Calculated properties

Formula; Symmetry; System; Theory; Remark; Surface energy σ [J/m²]; experimental value
W; -; (110) slab, 9.0 Å film; GGA-PBE; -; 3.25; W (bcc, Im-3m): mean surface energy 2.8 J/m²
FeAsS; P21/c; (010) surface, 14.0 Å film; DFT-LDA; doubtful: it includes the strain energy of another functional's geometry; 1.72; -